{"compound": "half-Heusler RuVSb", "method": "DFT-r2SCAN", "direction-averaged phonon thermal conductivity of the isotopically pure crystal at room temperature from the Boltzmann transport equation with r2SCAN [W/(m·K)]": 17.13, "four-phonon contribution to the total scattering rate of heat-carrying phonons at room temperature (BTE, r2SCAN) [%]": 6}
{"compound": "monoclinic InKGe2O6", "space_group": "C2/c, monoclinic", "method": "DFT-r2SCAN", "direction-averaged phonon thermal conductivity of the isotopically pure crystal at room temperature from the Boltzmann transport equation with r2SCAN [W/(m·K)]": 5.26, "four-phonon contribution to the total scattering rate of heat-carrying phonons at room temperature (BTE, r2SCAN) [%]": 5}
{"compound": "K2Cu2TiS4", "space_group": "P42/mcm", "method": "DFT-r2SCAN", "direction-averaged phonon thermal conductivity of the isotopically pure crystal at room temperature from the Boltzmann transport equation with r2SCAN [W/(m·K)]": 1.88, "four-phonon contribution to the total scattering rate of heat-carrying phonons at room temperature (BTE, r2SCAN) [%]": 14}
{"compound": "double perovskite CaSr2TeO6", "method": "DFT-r2SCAN", "direction-averaged phonon thermal conductivity of the isotopically pure crystal at room temperature from the Boltzmann transport equation with r2SCAN [W/(m·K)]": 2.75, "four-phonon contribution to the total scattering rate of heat-carrying phonons at room temperature (BTE, r2SCAN) [%]": 11}
{"compound": "tetragonal PdBeS2", "space_group": "P-4m2, tetragonal", "method": "DFT-r2SCAN", "direction-averaged phonon thermal conductivity of the isotopically pure crystal at room temperature from the Boltzmann transport equation with r2SCAN [W/(m·K)]": 33.53, "four-phonon contribution to the total scattering rate of heat-carrying phonons at room temperature (BTE, r2SCAN) [%]": 7}
{"compound": "LiAlO2", "space_group": "I41/amd", "method": "DFT-r2SCAN", "direction-averaged phonon thermal conductivity of the isotopically pure crystal at room temperature from the Boltzmann transport equation with r2SCAN [W/(m·K)]": 20.79, "four-phonon contribution to the total scattering rate of heat-carrying phonons at room temperature (BTE, r2SCAN) [%]": 20}
{"compound": "monoclinic AlTaO4 (aluminum orthotantalate)", "space_group": "C2/m, monoclinic", "method": "DFT-r2SCAN", "direction-averaged phonon thermal conductivity of the isotopically pure crystal at room temperature from the Boltzmann transport equation with r2SCAN [W/(m·K)]": 17.84, "four-phonon contribution to the total scattering rate of heat-carrying phonons at room temperature (BTE, r2SCAN) [%]": 3}
{"compound": "NaBaBr3", "space_group": "Cmcm", "method": "DFT-r2SCAN", "direction-averaged phonon thermal conductivity of the isotopically pure crystal at room temperature from the Boltzmann transport equation with r2SCAN [W/(m·K)]": 0.66, "four-phonon contribution to the total scattering rate of heat-carrying phonons at room temperature (BTE, r2SCAN) [%]": 16}
{"compound": "cuprite red copper oxide", "method": "DFT-r2SCAN", "direction-averaged phonon thermal conductivity of the isotopically pure crystal at room temperature from the Boltzmann transport equation with r2SCAN [W/(m·K)]": 3.88, "four-phonon contribution to the total scattering rate of heat-carrying phonons at room temperature (BTE, r2SCAN) [%]": 27}
{"compound": "layered RhLiO2", "space_group": "R-3m, rhombohedral", "method": "DFT-r2SCAN", "direction-averaged phonon thermal conductivity of the isotopically pure crystal at room temperature from the Boltzmann transport equation with r2SCAN [W/(m·K)]": 6.37, "four-phonon contribution to the total scattering rate of heat-carrying phonons at room temperature (BTE, r2SCAN) [%]": 33}
{"compound": "CuPS3", "space_group": "P42/mnm", "method": "DFT-r2SCAN", "direction-averaged phonon thermal conductivity of the isotopically pure crystal at room temperature from the Boltzmann transport equation with r2SCAN [W/(m·K)]": 3.22, "four-phonon contribution to the total scattering rate of heat-carrying phonons at room temperature (BTE, r2SCAN) [%]": 15}
{"compound": "orthorhombic Cu2Sr2Li9N5", "space_group": "Cmmm, orthorhombic", "system": "temperature: 300", "method": "DFT-r2SCAN", "direction-averaged phonon thermal conductivity of the isotopically pure crystal at room temperature from the Boltzmann transport equation with r2SCAN [W/(m·K)]": 6.76, "four-phonon contribution to the total scattering rate of heat-carrying phonons at room temperature (BTE, r2SCAN) [%]": 13, "cutoff MFP giving half of the total lattice thermal conductivity at room temperature by the BTE with the r2SCAN meta-GGA [nm]": 12.2}
{"compound": "orthorhombic NbTaNa2S4", "space_group": "Pmma, orthorhombic", "method": "DFT-r2SCAN", "direction-averaged phonon thermal conductivity of the isotopically pure crystal at room temperature from the Boltzmann transport equation with r2SCAN [W/(m·K)]": 12.76, "four-phonon contribution to the total scattering rate of heat-carrying phonons at room temperature (BTE, r2SCAN) [%]": 7}
{"compound": "RaUV2N6", "space_group": "P4/mmm", "system": "temperature: 300", "method": "DFT-r2SCAN", "direction-averaged phonon thermal conductivity of the isotopically pure crystal at room temperature from the Boltzmann transport equation with r2SCAN [W/(m·K)]": 5.34, "average frequency-normalised phonon broadening at room temperature at the r2SCAN level [%]": 3.0, "relative coherence contribution to the lattice thermal conductivity at room temperature (BTE, r2SCAN) [%]": 6, "four-phonon contribution to the total scattering rate of heat-carrying phonons at room temperature (BTE, r2SCAN) [%]": 9, "cutoff MFP giving half of the total lattice thermal conductivity at room temperature by the BTE with the r2SCAN meta-GGA [nm]": 13.2}
{"compound": "delafossite YCuO2", "space_group": "R-3m", "method": "DFT-r2SCAN", "direction-averaged phonon thermal conductivity of the isotopically pure crystal at room temperature from the Boltzmann transport equation with r2SCAN [W/(m·K)]": 20.60, "four-phonon contribution to the total scattering rate of heat-carrying phonons at room temperature (BTE, r2SCAN) [%]": 15}
{"compound": "trigonal MgTb6O6Cl8", "space_group": "P-3m1, trigonal", "system": "temperature: 300", "method": "r2SCAN+rVV10", "direction-averaged phonon thermal conductivity of the isotopically pure crystal at room temperature from the Boltzmann transport equation with r2SCAN [W/(m·K)]": 10.74, "four-phonon contribution to the total scattering rate of heat-carrying phonons at room temperature (BTE, r2SCAN) [%]": 5, "cutoff MFP giving half of the total lattice thermal conductivity at room temperature by the BTE with the r2SCAN meta-GGA [nm]": 40.7}
{"compound": "hexagonal GaSr3N3", "space_group": "P6_3/m, hexagonal", "method": "DFT-r2SCAN", "direction-averaged phonon thermal conductivity of the isotopically pure crystal at room temperature from the Boltzmann transport equation with r2SCAN [W/(m·K)]": 5.22, "four-phonon contribution to the total scattering rate of heat-carrying phonons at room temperature (BTE, r2SCAN) [%]": 5}
{"compound": "trigonal MgTb8O8Cl10", "space_group": "P-3m1, trigonal", "system": "temperature: 300", "method": "r2SCAN+rVV10", "direction-averaged phonon thermal conductivity of the isotopically pure crystal at room temperature from the Boltzmann transport equation with r2SCAN [W/(m·K)]": 10.68, "four-phonon contribution to the total scattering rate of heat-carrying phonons at room temperature (BTE, r2SCAN) [%]": 4, "cutoff MFP giving half of the total lattice thermal conductivity at room temperature by the BTE with the r2SCAN meta-GGA [nm]": 38.7}
{"compound": "cubic CoSbS (cobalt sulfoantimonide)", "space_group": "P2_13, cubic", "method": "DFT-r2SCAN", "direction-averaged phonon thermal conductivity of the isotopically pure crystal at room temperature from the Boltzmann transport equation with r2SCAN [W/(m·K)]": 14.84, "four-phonon contribution to the total scattering rate of heat-carrying phonons at room temperature (BTE, r2SCAN) [%]": 3}
{"compound": "double perovskite ScCa2SbO6", "method": "DFT-r2SCAN", "direction-averaged phonon thermal conductivity of the isotopically pure crystal at room temperature from the Boltzmann transport equation with r2SCAN [W/(m·K)]": 6.96, "four-phonon contribution to the total scattering rate of heat-carrying phonons at room temperature (BTE, r2SCAN) [%]": 9}
{"compound": "rhombohedral AlLu3O6", "space_group": "R-3, rhombohedral", "method": "DFT-r2SCAN", "direction-averaged phonon thermal conductivity of the isotopically pure crystal at room temperature from the Boltzmann transport equation with r2SCAN [W/(m·K)]": 11.50, "four-phonon contribution to the total scattering rate of heat-carrying phonons at room temperature (BTE, r2SCAN) [%]": 2}
{"compound": "rhombohedral MgY2CBr4", "space_group": "R-3m, rhombohedral", "system": "temperature: 300", "method": "r2SCAN+rVV10", "direction-averaged phonon thermal conductivity of the isotopically pure crystal at room temperature from the Boltzmann transport equation with r2SCAN [W/(m·K)]": 5.25, "four-phonon contribution to the total scattering rate of heat-carrying phonons at room temperature (BTE, r2SCAN) [%]": 8, "cutoff MFP giving half of the total lattice thermal conductivity at room temperature by the BTE with the r2SCAN meta-GGA [nm]": 22.5}
{"compound": "chalcopyrite-type CuPN2", "system": "temperature: 300, grain: 20", "method": "DFT-r2SCAN", "direction-averaged phonon thermal conductivity of the isotopically pure crystal at room temperature from the Boltzmann transport equation with r2SCAN [W/(m·K)]": 14.91, "average phonon linewidth-to-frequency ratio at room temperature from the Boltzmann transport equation with r2SCAN [%]": 2.4, "relative coherence contribution to the lattice thermal conductivity at room temperature (BTE, r2SCAN) [%]": 2, "four-phonon contribution to the total scattering rate of heat-carrying phonons at room temperature (BTE, r2SCAN) [%]": 19}
{"compound": "tetragonal PdCaF4", "space_group": "I4/mcm, tetragonal", "method": "DFT-r2SCAN", "direction-averaged phonon thermal conductivity of the isotopically pure crystal at room temperature from the Boltzmann transport equation with r2SCAN [W/(m·K)]": 6.14, "four-phonon contribution to the total scattering rate of heat-carrying phonons at room temperature (BTE, r2SCAN) [%]": 6}
{"compound": "CeSiO4", "space_group": "I41/amd", "method": "DFT-r2SCAN", "direction-averaged phonon thermal conductivity of the isotopically pure crystal at room temperature from the Boltzmann transport equation with r2SCAN [W/(m·K)]": 11.19, "four-phonon contribution to the total scattering rate of heat-carrying phonons at room temperature (BTE, r2SCAN) [%]": 5}
{"compound": "PdPt2S6", "space_group": "R-3m", "system": "temperature: 300", "method": "r2SCAN+rVV10", "direction-averaged phonon thermal conductivity of the isotopically pure crystal at room temperature from the Boltzmann transport equation with r2SCAN [W/(m·K)]": 87.84, "mode-averaged phonon linewidth normalized by frequency at room temperature in r2SCAN with van der Waals corrections [%]": 0.3, "relative coherence contribution to the lattice thermal conductivity at room temperature (BTE, r2SCAN) [%]": 0.0, "four-phonon contribution to the total scattering rate of heat-carrying phonons at room temperature (BTE, r2SCAN) [%]": 6, "cutoff MFP giving half of the total lattice thermal conductivity at room temperature by the BTE with the r2SCAN meta-GGA [nm]": 203.9}